DFT results

When La$_2$NiScO$_6$ in P2$_1$/c, #14 is calculated with r2SCAN+U, the electrons per atom (filled shells, Sc 3d) is 1.2, the band centre from the valence band top (filled shells, Sc 3d) is -2.78 eV, the electrons per atom (filled shells, O 2p) is 4.9 and the band centre from the valence band top (filled shells, O 2p) is -2.25 eV.